Task: estimate the r²SCAN+rVV10 result for KNaLiI3 in P21/m.
Answer: absolute value of the nuclear quadrupole coupling constant of sodium 0.617 MHz, highest Na NQR frequency 0.312 MHz, V_zz(Li) -0.036 ×10²¹ V/m², asymmetry parameter η of the Li EFG tensor 0.63, absolute value of the nuclear quadrupole coupling constant of lithium 0.035 MHz and highest Li NQR frequency 0.018 MHz